Simulation summary

* Ba2PI [R-3m]: DFT (PBEsol) cell volume per atom 38.7 Å^3/atom